Relaxed structures from a DFT study of K on Al's site in ScAl7N8 (Cm)

They can include metastable forms and reference structures, such as a clean host or a free molecule. Learned potentials proposed many of the starting structures, and made any amorphous part.

A periodic cell (Al27KN32Sc4, charge -2), relaxed in r2SCAN with forces of up to 0.12 eV/Å left:
64
Lattice="-5.0116 6.3218 5.4805 5.0116 6.3218 -5.4805 -5.0257 6.3218 -5.484" pbc="T T T"
Al 0.121 11.018 -8.225
Al -2.55 9.458 -7.364
N -0.646 9.507 -7.409
Al -2.551 15.831 -7.364
K -2.352 12.644 -7.322
Al 0.043 6.323 -5.47
N 1.997 6.322 -5.467
Sc 4.963 6.322 -5.475
Al -4.991 9.483 -5.458
N -3.046 9.503 -5.486
Sc -0.003 9.5 -5.472
N 2.06 9.546 -5.542
Al -4.991 15.806 -5.459
N -3.046 15.786 -5.486
N -3.188 12.644 -5.08
N -0.625 7.803 -4.571
Al -2.473 7.898 -4.596
Al 2.523 7.983 -4.575
N -5.614 7.995 -4.477
N -5.614 10.923 -4.463
Al -2.509 11.088 -4.475
N -0.595 11.175 -4.486
Al -2.509 14.201 -4.475
N -5.614 14.366 -4.463
N -5.614 17.294 -4.477
N 1.749 4.41 -2.956
N 1.75 8.234 -2.955
N -2.999 4.658 -2.804
Al -0.035 4.736 -2.78
Al -0.036 7.91 -2.779
N -3 7.987 -2.805
Al -4.89 7.95 -2.744
Al -4.982 11.033 -2.726
N -3.087 11.022 -2.657
Al 0.033 11.083 -2.724
Al -4.982 14.255 -2.726
N -3.087 14.267 -2.657
N -0.677 6.323 -1.983
Al -2.682 6.322 -1.859
N -5.657 9.46 -1.929
N -0.644 12.645 -1.94
N -0.542 3.129 -1.802
Al -2.418 3.168 -1.833
N -4.915 6.322 -1.8
Al -2.418 9.477 -1.833
N -0.543 9.516 -1.802
Al -7.453 12.644 -1.817
N -5.537 12.644 -1.833
Al -2.524 12.645 -1.849
N -2.952 9.422 -0.061
Sc -0.111 6.323 0.013
Sc -5.016 9.466 0.009
N -8.016 12.645 -0.017
Al -4.853 6.323 0.074
N -2.909 6.323 0.102
Al -2.489 10.984 0.905
Al -7.484 11.069 0.884
N -5.637 11.164 0.908
Al -2.446 4.707 0.983
N -5.607 7.792 0.994
Al -2.445 7.939 0.982
N -3.076 4.81 2.778
N -3.076 7.835 2.778
Al -4.978 7.885 2.756

A periodic cell (Al27KN32Sc4, atomic moments summing to 1.4 μB), relaxed in r2SCAN with forces of up to 0.22 eV/Å left:
64
Lattice="-5.0116 6.3218 5.4805 5.0116 6.3218 -5.4805 -5.0257 6.3218 -5.484" pbc="T T T"
Al 0.127 11.032 -8.216
K -2.451 12.644 -7.47
N -0.642 9.51 -7.421
Al -2.51 9.392 -7.307
N -0.014 12.644 -7.282
Al 0.025 6.323 -5.469
Sc 5.002 6.323 -5.47
N -3.039 9.5 -5.476
Sc -0.018 9.515 -5.483
N 2.053 9.541 -5.516
N -3.039 15.79 -5.476
N 1.987 6.323 -5.441
Al -4.983 9.49 -5.446
Al -4.984 15.799 -5.446
N -3.125 12.644 -5.153
N -0.613 7.816 -4.555
Al -2.471 7.9 -4.58
Al 2.564 7.979 -4.648
N -5.607 7.992 -4.474
N -5.613 10.933 -4.465
Al -2.495 11.101 -4.475
N -0.589 11.17 -4.477
Al -2.495 14.188 -4.476
N -5.613 14.356 -4.465
N -5.607 17.296 -4.474
N 1.735 4.351 -2.978
N 1.735 8.294 -2.977
N -2.99 4.678 -2.776
Al -0.128 4.72 -2.767
Al -0.128 7.925 -2.767
N -2.99 7.967 -2.777
Al -4.885 7.935 -2.736
Al -4.977 11.038 -2.729
N -3.085 11.027 -2.657
Al 0.017 11.095 -2.72
Al -4.977 14.251 -2.729
N -3.085 14.262 -2.657
N -0.627 6.323 -1.971
N -5.653 9.457 -1.941
N -0.645 12.644 -1.917
N -0.542 3.132 -1.798
Al -2.431 3.158 -1.825
Al -2.625 6.323 -1.84
Al -2.431 9.487 -1.826
N -0.541 9.513 -1.798
Al -7.521 9.575 -1.826
Al -7.449 12.644 -1.822
N -5.537 12.644 -1.832
Al -2.525 12.644 -1.845
Sc -0.059 6.323 0.034
N -2.958 9.426 -0.036
Sc -5.029 9.452 -0.003
N -7.983 12.645 -0.012
Al -4.889 6.323 0.062
N -2.937 6.323 0.08
Al -2.447 10.988 0.833
Al -7.483 11.068 0.901
N -5.625 11.151 0.925
Al -2.442 4.729 0.97
N -5.601 7.798 1.004
Al -2.442 7.916 0.97
N -3.085 4.795 2.769
N -3.086 7.85 2.769
Al -4.995 7.872 2.76

A periodic cell (Al27KN32Sc4, charge +2), relaxed in r2SCAN with forces of up to 0.96 eV/Å left:
64
Lattice="-5.0116 6.3218 5.4805 5.0116 6.3218 -5.4805 -5.0257 6.3218 -5.484" pbc="T T T"
Al 0.118 11.03 -8.219
N -0.642 9.514 -7.412
Al -2.474 9.351 -7.161
K -2.134 13.279 -6.717
N -3.57 11.603 -6.127
Sc -4.983 6.343 -5.491
Sc 0.018 9.487 -5.461
N 2.069 9.53 -5.509
Al -4.963 15.821 -5.489
N -3.013 15.825 -5.516
N -3.047 9.245 -5.396
Al -4.989 9.408 -5.442
N -0.573 7.785 -4.566
Al -2.513 10.822 -4.554
Al -2.407 7.778 -4.516
N -5.634 7.952 -4.483
Al 2.525 7.953 -4.542
N -5.574 10.907 -4.502
N -0.663 11.209 -4.541
N -5.531 14.364 -4.497
N -5.614 17.311 -4.474
Al -2.352 14.661 -4.26
N 1.772 8.194 -2.917
N -2.98 4.623 -2.822
Al -0.019 7.934 -2.782
Al -4.882 7.961 -2.784
N -3.021 8.015 -2.782
Al -4.984 11.052 -2.754
N -3.081 11.077 -2.773
Al 0.006 11.117 -2.756
Al -0.238 4.821 -2.684
Al -4.996 14.255 -2.73
N -3.099 14.264 -2.674
N -0.834 6.414 -2.028
N -5.663 9.48 -1.962
Al -2.779 6.357 -1.882
Al -2.406 9.499 -1.885
Al -7.569 9.581 -1.949
N -5.532 12.648 -1.856
Al -2.489 12.661 -1.903
N -0.621 12.672 -1.943
N -0.539 3.129 -1.822
Al -2.429 3.179 -1.771
N 1.527 4.705 -1.808
N -4.861 6.32 -1.793
N -0.537 9.558 -1.818
Al -7.438 12.662 -1.849
Sc -0.42 6.319 -0.083
Sc -4.973 9.475 -0.058
N -2.918 9.483 -0.035
N -7.938 12.6 -0.034
Al -4.963 12.646 -0.012
N -3.025 12.666 -0.043
Al -4.776 6.307 0.086
N -2.84 6.348 0.121
Al -2.342 11.089 0.575
Al -7.417 11.102 0.885
Al -2.433 4.685 0.985
N -5.625 7.798 0.973
Al -2.394 7.994 0.993
N -5.518 11.132 0.967
N -3.099 4.85 2.731
Al -4.955 7.892 2.758
N -3.061 7.933 2.754

A periodic cell (Al27KN32Sc4, charge -1, atomic moments summing to 0.7 μB), relaxed in r2SCAN with forces of up to 0.11 eV/Å left:
64
Lattice="-5.0116 6.3218 5.4805 5.0116 6.3218 -5.4805 -5.0257 6.3218 -5.484" pbc="T T T"
Al 0.12 11.024 -8.217
N -0.642 9.505 -7.411
K -2.428 12.65 -7.445
Al -2.528 9.426 -7.331
Al 0.04 6.323 -5.467
N 1.994 6.324 -5.451
Sc 4.981 6.322 -5.468
N -3.042 9.499 -5.478
Sc -0.011 9.509 -5.473
N 2.055 9.547 -5.531
Al -4.988 15.804 -5.45
N -3.041 15.791 -5.479
Al -4.987 9.486 -5.45
N -3.149 12.645 -5.145
N -0.615 7.809 -4.561
Al -2.471 7.897 -4.585
Al 2.542 7.987 -4.609
N -5.614 7.996 -4.471
N -5.613 10.93 -4.462
Al -2.502 11.096 -4.482
N -0.595 11.172 -4.477
Al -2.502 14.193 -4.481
N -5.613 14.36 -4.463
N -5.614 17.294 -4.472
N 1.742 4.364 -2.963
N 1.74 8.286 -2.965
N -2.997 4.667 -2.79
Al -0.078 4.728 -2.769
Al -0.082 7.918 -2.769
N -2.996 7.979 -2.79
Al -4.891 7.944 -2.737
Al -4.98 11.038 -2.726
N -3.087 11.03 -2.661
Al 0.024 11.09 -2.719
Al -4.98 14.252 -2.726
N -3.086 14.261 -2.661
N -0.655 6.324 -1.975
Al -7.54 9.545 -1.85
N -5.654 9.463 -1.931
N -0.644 12.645 -1.923
N -0.543 3.129 -1.796
Al -2.425 3.162 -1.833
N -4.975 6.323 -1.8
Al -2.676 6.323 -1.847
Al -2.426 9.485 -1.832
N -0.544 9.518 -1.797
Al -7.446 12.646 -1.812
N -5.534 12.645 -1.828
Al -2.523 12.645 -1.844
N -2.958 9.422 -0.051
Sc -0.089 6.323 0.021
Sc -5.024 9.459 0.007
N -8.001 12.645 -0.012
Al -4.883 6.323 0.069
N -2.929 6.323 0.091
Al -2.471 10.981 0.874
Al -7.481 11.072 0.896
N -5.627 11.16 0.92
Al -2.445 4.721 0.976
N -5.607 7.796 1.004
Al -2.445 7.926 0.976
N -3.082 4.81 2.772
N -3.082 7.837 2.772
Al -4.987 7.878 2.762

A periodic cell (Al27KN32Sc4, charge +1, atomic moments summing to 0.7 μB), relaxed in r2SCAN with forces of up to 0.22 eV/Å left:
64
Lattice="-5.0116 6.3218 5.4805 5.0116 6.3218 -5.4805 -5.0257 6.3218 -5.484" pbc="T T T"
Al 0.103 10.975 -8.259
N -0.649 9.503 -7.415
Al -2.528 9.403 -7.331
K -2.469 12.646 -7.284
N -0.071 12.645 -7.285
Al 0.024 6.323 -5.465
N 1.981 6.323 -5.45
Al -5.001 9.488 -5.466
N -3.05 9.493 -5.477
Sc -0.003 9.484 -5.482
N 2.058 9.536 -5.527
Al -5.001 15.802 -5.466
N -3.05 15.797 -5.478
N -3.117 12.646 -4.997
Al -2.485 7.878 -4.585
Al 2.544 7.969 -4.618
N -0.63 7.808 -4.546
N -5.614 7.996 -4.49
N -5.614 10.944 -4.473
N -0.588 11.167 -4.5
N -5.613 14.346 -4.473
N -5.613 17.295 -4.491
Al -2.466 11.007 -4.439
Al -2.466 14.284 -4.438
N 1.781 4.394 -2.948
N 1.78 8.255 -2.949
N -3.022 4.724 -2.758
Al -0.052 4.71 -2.784
N -3.022 7.923 -2.758
Al -0.053 7.936 -2.785
Al -4.907 7.993 -2.778
Al -5 11.044 -2.721
N -3.102 11.027 -2.664
Al 0.021 11.092 -2.726
Al -5 14.246 -2.721
N -3.102 14.263 -2.664
N -0.559 6.323 -1.975
Al -2.474 6.323 -1.869
N -5.66 9.465 -1.934
Al -7.539 9.565 -1.85
N -0.658 12.646 -1.948
N -0.55 3.136 -1.817
Al -2.435 3.172 -1.823
Al -2.434 9.475 -1.824
N -0.549 9.51 -1.817
Al -7.457 12.645 -1.826
N -5.545 12.645 -1.83
Al -2.531 12.645 -1.832
N -2.93 6.324 0.017
Sc -0.126 6.324 0.026
N -2.954 9.433 -0.047
Sc -5.014 9.484 -0.001
N -8.008 12.645 -0.025
Sc -0.033 12.646 -0.017
Al -4.853 6.324 0.12
Al -2.467 10.998 0.864
Al -7.496 11.09 0.895
N -5.641 11.16 0.935
Al -2.452 4.712 0.96
N -5.599 7.802 0.98
Al -2.452 7.935 0.96
N -3.088 4.806 2.748
N -3.088 7.84 2.748
Al -4.99 7.877 2.754

A periodic cell (Al27KN32Sc4, charge -2), relaxed in r2SCAN with forces of up to 0.10 eV/Å left:
64
Lattice="-5.0116 6.3218 5.4805 5.0116 6.3218 -5.4805 -5.0257 6.3218 -5.484" pbc="T T T"
Al 0.021 11.035 -8.16
N -0.66 9.454 -7.424
Al -2.53 9.472 -7.326
Al -2.478 12.643 -7.303
N -0.564 12.641 -7.289
Al -2.53 15.814 -7.327
N 2.552 6.32 -5.479
N 2.063 9.435 -5.465
Al -4.97 9.45 -5.467
N -3.068 9.505 -5.49
Sc -0.03 9.472 -5.463
N -2.99 12.643 -5.482
Al -4.97 15.834 -5.466
N -3.068 15.781 -5.491
Sc -5.064 12.641 -5.43
N -5.627 10.902 -4.578
Al -2.475 11.071 -4.554
Al -2.474 14.216 -4.555
N -5.627 14.382 -4.578
Al -2.542 7.915 -4.503
Al 2.658 7.916 -4.519
N -0.603 11.179 -4.529
N -5.504 8.02 -4.432
N -5.505 17.265 -4.434
N -0.774 8.157 -4.258
Al -5.027 11.038 -2.824
Al 0.024 11.062 -2.778
Al -5.027 14.248 -2.824
Al 0.007 4.703 -2.67
N 1.935 4.756 -2.727
Al -4.992 7.928 -2.677
Al 0.007 7.94 -2.67
N 1.935 7.887 -2.728
N -3.088 11.055 -2.737
N -3.088 14.23 -2.737
N -3.116 4.724 -2.645
N -3.117 7.916 -2.645
N -5.712 12.643 -2.315
N -0.548 12.642 -2.035
N -0.608 6.321 -1.907
N -5.672 9.51 -1.944
Al -7.501 12.642 -1.898
Al -2.412 12.643 -1.874
Al -2.441 3.14 -1.811
N -0.535 3.093 -1.767
Al -2.5 6.32 -1.828
Al -2.441 9.501 -1.811
N -0.535 9.549 -1.766
Al -4.982 6.321 0.02
N -3.026 6.321 0.027
Sc -5.042 9.491 0.019
N -2.949 9.527 0.014
N -7.965 12.643 -0.015
K -4.916 12.644 -0.03
Sc -0.116 12.643 -0.02
Al -2.465 4.7 0.933
Al -2.466 7.942 0.934
N -5.614 7.784 0.952
Al -7.553 11.048 0.977
Al -2.355 11.046 0.962
N -5.784 10.809 1.221
N -3.111 4.713 2.718
Al -4.987 7.901 2.703
N -3.11 7.929 2.72

A periodic cell (Al27KN32Sc4, atomic moments summing to 1.4 μB), relaxed in r2SCAN with forces of up to 0.26 eV/Å left:
64
Lattice="-5.0116 6.3218 5.4805 5.0116 6.3218 -5.4805 -5.0257 6.3218 -5.484" pbc="T T T"
Al 0.021 11.043 -8.162
N -0.65 9.455 -7.41
Al -2.527 9.477 -7.325
Al -2.459 12.643 -7.302
N -0.551 12.643 -7.287
Al -2.526 15.809 -7.325
N 2.499 6.321 -5.471
N 2.063 9.439 -5.47
Al -4.975 9.468 -5.469
N -3.063 9.508 -5.484
Sc -0.004 9.496 -5.479
Sc -5.044 12.643 -5.458
N -2.977 12.643 -5.482
Al -4.976 15.817 -5.47
N -3.065 15.777 -5.485
N -5.635 10.934 -4.561
Al -2.47 11.079 -4.554
Al -2.47 14.208 -4.554
N -5.635 14.351 -4.561
Al -2.604 7.915 -4.501
Al 2.655 7.919 -4.519
N -0.597 11.161 -4.52
N -5.502 8.033 -4.439
N -5.502 17.253 -4.44
N -0.782 8.118 -4.246
Al -4.984 10.976 -2.841
Al 0.032 11.063 -2.769
Al -4.984 14.31 -2.841
N -3.111 4.722 -2.65
N 1.945 4.757 -2.728
Al -4.99 7.92 -2.681
N -3.11 7.92 -2.65
N 1.944 7.885 -2.728
N -3.083 11.063 -2.73
N -3.083 14.223 -2.73
Al 0.041 4.722 -2.639
Al 0.041 7.918 -2.636
N -5.716 12.643 -2.345
N -0.535 12.643 -2.023
N -0.611 6.32 -1.915
N -5.661 9.509 -1.931
Al -7.585 12.642 -1.893
Al -2.399 12.643 -1.864
Al -2.439 3.141 -1.81
N -0.532 3.111 -1.786
Al -2.505 6.32 -1.82
Al -2.44 9.501 -1.81
N -0.532 9.53 -1.788
K -5.005 12.645 -0.08
Al -4.982 6.32 0.025
N -3.032 6.321 0.03
Sc -5.015 9.467 0.001
N -2.948 9.525 0.011
N -7.947 12.642 -0.016
Sc -0.143 12.643 -0.011
Al -2.478 4.703 0.926
Al -2.479 7.938 0.927
N -5.609 7.801 0.961
Al -7.613 11.047 0.979
Al -2.357 11.045 0.962
N -5.791 10.846 1.231
N -3.098 4.717 2.721
Al -4.98 7.901 2.712
N -3.098 7.925 2.722

A periodic cell (Al27KN32Sc4, charge +2, atomic moments summing to 2.9 μB), relaxed in r2SCAN:
64
Lattice="-5.0116 6.3218 5.4805 5.0116 6.3218 -5.4805 -5.0257 6.3218 -5.484" pbc="T T T"
Al -0.004 11.058 -8.164
N -0.665 9.465 -7.419
Al -2.542 9.468 -7.321
Al -2.471 12.643 -7.293
N -0.569 12.643 -7.281
Al -2.542 15.818 -7.321
N 2.45 6.321 -5.475
N 2.047 9.446 -5.469
Al -4.994 9.471 -5.478
N -3.079 9.499 -5.479
Sc -0.013 9.529 -5.5
N -3.008 12.643 -5.484
Al -4.994 15.815 -5.478
N -3.08 15.786 -5.479
N -5.652 10.928 -4.554
Al -2.497 11.083 -4.562
Al -2.497 14.203 -4.562
N -5.652 14.357 -4.554
Al -2.623 7.937 -4.485
N -5.521 7.991 -4.472
Al 2.647 7.971 -4.49
N -0.62 11.165 -4.508
N -5.52 17.295 -4.472
N -0.786 8.124 -4.236
Al -4.99 10.961 -2.842
Al 0.009 11.058 -2.761
Al -4.99 14.324 -2.841
N -3.138 4.72 -2.66
N 1.936 4.756 -2.729
Al -5.016 7.906 -2.684
N -3.138 7.922 -2.66
N 1.937 7.886 -2.729
N -3.097 11.055 -2.729
N -3.097 14.231 -2.73
Al 0.047 4.728 -2.609
Al 0.047 7.914 -2.609
N -5.708 12.643 -2.326
N -0.571 12.643 -1.968
N -0.631 6.321 -1.938
N -5.677 9.499 -1.938
Al -7.575 12.643 -1.911
Al -2.429 12.643 -1.931
N -0.55 3.127 -1.799
Al -2.46 3.15 -1.812
Al -2.534 6.321 -1.828
Al -2.46 9.492 -1.812
N -0.551 9.516 -1.8
Al -4.995 6.321 0.029
N -3.045 6.321 0.025
Sc -0.051 6.321 0.024
Sc -5.024 9.433 -0.019
N -2.964 9.519 0.012
N -7.886 12.643 -0.006
K -4.978 12.64 -0.042
Al -2.498 4.717 0.936
Al -2.497 7.925 0.937
N -5.632 7.798 0.973
Al -7.635 11.026 0.996
Al -2.364 10.993 0.991
N -5.799 10.837 1.245
N -3.122 4.728 2.735
Al -5.003 7.906 2.72
N -3.122 7.914 2.735
Sc -4.998 6.321 5.464

A periodic cell (Al27KN32Sc4, charge -1, atomic moments summing to 0.7 μB), relaxed in r2SCAN with forces of up to 0.18 eV/Å left:
64
Lattice="-5.0116 6.3218 5.4805 5.0116 6.3218 -5.4805 -5.0257 6.3218 -5.484" pbc="T T T"
Al 0.019 11.039 -8.153
N -0.661 9.451 -7.408
Al -2.534 9.481 -7.317
Al -2.47 12.643 -7.301
N -0.559 12.643 -7.283
Al -2.533 15.804 -7.318
N 2.521 6.321 -5.473
Sc 4.879 6.321 -5.474
N 2.066 9.438 -5.469
Al -4.975 9.463 -5.461
N -3.07 9.51 -5.479
N -2.98 12.643 -5.476
Al -4.975 15.822 -5.462
N -3.07 15.776 -5.48
Sc -0.023 9.477 -5.446
N -5.638 10.937 -4.559
Al -2.464 11.074 -4.55
Al -2.464 14.212 -4.551
N -5.638 14.349 -4.559
Al -2.538 7.919 -4.501
Al 2.644 7.917 -4.514
N -0.596 11.178 -4.513
N -5.513 8.035 -4.427
N -5.512 17.25 -4.427
N -0.752 8.112 -4.287
Al -4.99 10.971 -2.839
Al 0.027 11.056 -2.765
Al -4.99 14.315 -2.838
N -3.117 4.723 -2.651
Al 0.016 4.713 -2.683
N 1.939 4.757 -2.721
Al -4.992 7.924 -2.673
N -3.116 7.919 -2.652
Al 0.015 7.928 -2.686
N 1.938 7.885 -2.722
N -3.085 11.063 -2.725
N -3.085 14.222 -2.726
N -5.736 12.643 -2.38
N -0.528 12.643 -2.015
N -0.611 6.321 -1.919
N -5.671 9.513 -1.927
Al -7.597 12.643 -1.887
Al -2.389 12.643 -1.863
Al -2.434 3.148 -1.809
N -0.528 3.107 -1.766
Al -2.503 6.321 -1.832
Al -2.433 9.493 -1.809
N -0.527 9.534 -1.767
K -4.968 12.64 -0.15
Al -4.982 6.321 0.027
N -3.028 6.321 0.026
Sc -0.019 6.321 0.01
Sc -5.034 9.485 0.035
N -2.945 9.526 0.012
N -7.959 12.643 -0.015
Al -2.484 4.699 0.923
Al -2.484 7.943 0.923
N -5.607 7.785 0.967
Al -7.552 11.045 0.98
Al -2.366 11.047 0.967
N -5.764 10.849 1.196
N -3.1 4.714 2.721
Al -4.985 7.908 2.716
N -3.1 7.927 2.721

A periodic cell (Al27KN32Sc4, charge +1, atomic moments summing to 2.1 μB), relaxed in r2SCAN with forces of up to 0.15 eV/Å left:
64
Lattice="-5.0116 6.3218 5.4805 5.0116 6.3218 -5.4805 -5.0257 6.3218 -5.484" pbc="T T T"
Al 0.012 11.044 -8.163
N -0.646 9.452 -7.405
Al -2.524 9.473 -7.327
Al -2.458 12.643 -7.301
N -0.554 12.643 -7.291
N 2.51 6.321 -5.473
N 2.072 9.445 -5.47
Al -4.976 9.476 -5.473
N -3.063 9.509 -5.484
Sc 0.013 9.513 -5.492
N -2.98 12.643 -5.483
Al -4.976 15.81 -5.473
N -3.063 15.776 -5.484
N -5.628 10.944 -4.554
Al -2.473 11.082 -4.555
Al -2.473 14.203 -4.555
N -5.628 14.341 -4.554
Al -2.652 7.921 -4.5
Al 2.662 7.921 -4.521
N -0.595 11.157 -4.528
N -5.494 8.034 -4.448
N -5.494 17.251 -4.448
N -0.807 8.123 -4.231
Al -4.972 10.971 -2.837
Al 0.033 11.065 -2.774
Al -4.972 14.314 -2.837
N -3.123 4.721 -2.654
N 1.949 4.756 -2.732
Al -5 7.919 -2.683
N -3.123 7.921 -2.654
N 1.949 7.886 -2.732
N -3.078 11.058 -2.729
N -3.078 14.228 -2.729
Al 0.059 4.724 -2.617
Al 0.059 7.918 -2.617
N -5.715 12.643 -2.316
N -0.535 12.643 -2.025
N -0.615 6.321 -1.942
N -5.658 9.512 -1.924
Al -7.599 12.643 -1.894
Al -2.403 12.643 -1.867
Al -2.442 3.147 -1.813
N -0.532 3.122 -1.802
Al -2.518 6.321 -1.828
Al -7.535 9.491 -1.846
Al -2.443 9.495 -1.813
N -0.532 9.52 -1.802
Al -4.979 6.321 0.018
N -3.029 6.321 0.024
Sc -0.021 6.321 0.015
Sc -4.998 9.451 -0.012
N -2.939 9.518 0.011
N -7.935 12.643 -0.011
K -4.996 12.642 -0.033
Sc -0.138 12.643 -0.017
Al -2.473 4.712 0.933
Al -2.473 7.929 0.933
N -5.607 7.806 0.953
Al -7.664 11.043 0.981
Al -2.349 11.042 0.959
N -5.819 10.84 1.249
N -3.099 4.719 2.725
Al -4.979 7.899 2.707
N -3.1 7.922 2.725

A periodic cell (Al27KN32Sc4, charge -2), relaxed in r2SCAN with forces of up to 0.13 eV/Å left:
64
Lattice="-5.0116 6.3218 5.4805 5.0116 6.3218 -5.4805 -5.0257 6.3218 -5.484" pbc="T T T"
Al 0 10.987 -8.192
N -0.654 9.393 -7.484
Al -2.515 9.475 -7.361
Al -2.479 12.581 -7.265
Al -2.582 15.848 -7.283
N -0.683 12.222 -7.047
Sc -0.055 9.564 -5.551
N -2.907 6.351 -5.499
N -3.022 9.49 -5.492
N 1.995 9.542 -5.52
Sc -5.049 12.622 -5.449
N -3.011 12.645 -5.427
Al 0.005 12.571 -5.392
Al -4.998 15.821 -5.41
N -3.082 15.81 -5.406
Al -2.358 7.904 -4.562
N -0.465 7.85 -4.571
Al 2.47 7.923 -4.602
N -5.606 10.924 -4.482
Al -2.484 11.077 -4.517
Al -2.474 14.211 -4.539
N -5.624 14.314 -4.51
N -5.618 17.314 -4.474
N -0.625 11.12 -4.389
N 1.917 4.727 -2.757
Al 0.045 4.77 -2.76
Al -4.97 14.226 -2.769
N -3.085 4.751 -2.733
K -5.004 7.888 -2.705
N -2.592 7.929 -2.738
Al -0.044 7.898 -2.736
N 1.954 7.884 -2.716
N -3.094 11.042 -2.71
Al -5.005 11.081 -2.706
Al 0.037 11.089 -2.699
N -3.067 14.242 -2.724
N -0.641 12.642 -1.963
N -0.533 3.199 -1.902
N -0.538 6.285 -1.899
N -5.54 12.7 -1.868
Al -2.44 3.179 -1.836
Al -2.43 6.321 -1.844
Al -2.353 9.5 -1.817
N -0.438 9.53 -1.762
Al -7.442 12.65 -1.85
Al -2.507 12.644 -1.838
N -5.817 9.846 -1.694
Al 0.028 3.159 -0.055
N -3.02 6.32 0.014
Sc -5.022 9.526 0.037
N -2.926 9.487 -0.014
Al -4.995 12.642 -0.022
N -3.078 12.604 -0.013
N -0.75 1.665 0.562
Al -2.469 4.716 0.948
Al -2.476 7.92 0.934
Al -7.476 11.096 0.935
Al -2.462 11.059 0.935
N -5.611 7.791 0.97
N -5.615 11.213 1.007
N -3.103 4.793 2.736
Al -5.012 7.884 2.737
N -3.105 7.886 2.74
Sc -4.995 6.327 5.44

A periodic cell (Al27KN32Sc4, atomic moments summing to 1.4 μB), relaxed in r2SCAN with forces of up to 0.28 eV/Å left:
64
Lattice="-5.0116 6.3218 5.4805 5.0116 6.3218 -5.4805 -5.0257 6.3218 -5.484" pbc="T T T"
Al 0.02 10.938 -8.236
N -0.67 9.414 -7.447
Al -2.541 9.469 -7.356
Al -2.519 12.584 -7.279
Al -2.596 15.863 -7.293
N -0.674 12.191 -7.052
Al 0.018 6.326 -5.486
N -3.033 9.491 -5.489
Sc -0.035 9.518 -5.521
N 2.011 9.522 -5.509
N -3.001 12.642 -5.452
Al -5 15.812 -5.427
N -3.082 15.812 -5.431
Al 0.028 12.579 -5.348
Al -2.395 7.897 -4.63
Al 2.536 7.92 -4.603
N -0.517 7.831 -4.512
N -5.605 10.958 -4.5
Al -2.496 11.074 -4.53
Al -2.482 14.215 -4.547
N -5.627 14.322 -4.501
N -5.626 17.301 -4.487
N -0.631 11.116 -4.43
N 1.911 4.732 -2.75
Al 0.031 4.766 -2.759
Al -4.979 14.236 -2.76
N -3.09 4.741 -2.736
N -2.609 7.917 -2.739
Al 0.075 7.897 -2.741
N 2.016 7.889 -2.718
N -3.092 11.044 -2.72
Al -4.993 11.127 -2.742
Al 0.026 11.095 -2.72
N -3.08 14.245 -2.735
K -4.972 7.867 -2.561
N -0.652 12.642 -1.975
N -0.537 3.2 -1.889
N -0.558 6.325 -1.933
Al -7.459 12.654 -1.854
Al -2.44 3.161 -1.832
Al -2.425 6.257 -1.817
N -0.447 9.498 -1.8
Al -2.343 9.555 -1.796
N -5.551 12.706 -1.847
Al -2.517 12.656 -1.84
N -5.809 9.872 -1.737
Al 0.023 3.163 -0.04
N -3.031 6.322 0.004
Sc -0.021 6.325 0.021
Sc -5.019 9.536 0.048
N -2.935 9.484 -0.019
N -3.073 12.624 -0.005
N -7.938 12.657 -0.023
N -0.674 1.67 0.667
Al -2.465 4.711 0.948
Al -2.476 7.922 0.94
Al -7.486 11.089 0.927
Al -2.471 11.067 0.933
N -5.614 7.801 0.956
N -5.621 11.204 1.001
N -3.114 4.793 2.731
Al -5.018 7.891 2.737
N -3.112 7.887 2.735
Sc -5.011 6.33 5.436

A periodic cell (Al27KN32Sc4, charge +2), relaxed in r2SCAN with forces of up to 0.96 eV/Å left:
64
Lattice="-5.0116 6.3218 5.4805 5.0116 6.3218 -5.4805 -5.0257 6.3218 -5.484" pbc="T T T"
Sc -0.021 12.635 -10.948
N -1.18 13.245 -9.219
Al 0.048 10.99 -8.36
N -1.057 12.652 -8.08
Al -2.455 9.483 -7.375
N -0.599 9.551 -7.427
Al -2.829 12.695 -7.311
Al -2.599 15.846 -7.274
N -2.96 6.36 -5.468
N -2.987 9.48 -5.49
Sc 0.091 9.545 -5.516
N -2.961 12.626 -5.455
Al -4.935 15.784 -5.477
N 2.176 9.384 -5.41
Sc -5.035 12.713 -5.362
N -3.037 15.798 -5.396
N -0.376 7.832 -4.592
Al -2.243 7.863 -4.6
N -5.576 17.244 -4.607
N -5.535 10.917 -4.489
Al -2.437 11.097 -4.499
N -0.572 11.143 -4.45
Al -2.463 14.211 -4.521
N -5.623 14.377 -4.458
Al 2.14 7.796 -4.367
K -4.634 8.535 -3.41
Al 0.033 4.749 -2.826
N 1.911 4.705 -2.754
N -3.091 4.753 -2.682
N -2.397 7.904 -2.732
Al -0.262 7.925 -2.674
N -3.085 11.042 -2.713
Al -5.001 11.145 -2.664
Al 0.045 11.099 -2.666
N -3.07 14.243 -2.708
Al -4.967 14.293 -2.724
N 1.662 7.976 -2.588
N -0.535 3.167 -1.881
N -0.625 12.682 -1.909
Al -2.435 3.137 -1.797
N -0.487 6.195 -1.819
Al -2.387 6.293 -1.816
Al -2.341 9.525 -1.774
N -0.481 9.589 -1.758
N -5.809 9.764 -1.812
Al -2.506 12.647 -1.833
Al -7.458 12.665 -1.834
N -5.551 12.738 -1.848
Al 0.257 3.605 -0.313
N -2.979 6.288 0.035
Sc -5.07 9.493 -0.037
N -2.979 9.459 -0.017
Al -4.974 12.605 -0.038
N -3.048 12.574 0.003
Al -4.792 6.323 0.434
Al -2.453 10.996 0.905
Al -7.492 11.085 0.944
Al -2.392 4.649 1
N -5.598 7.803 1.021
Al -2.452 7.961 0.952
N -5.634 11.193 0.971
N -3.094 4.814 2.743
Al -4.962 7.901 2.774
N -3.069 7.906 2.754
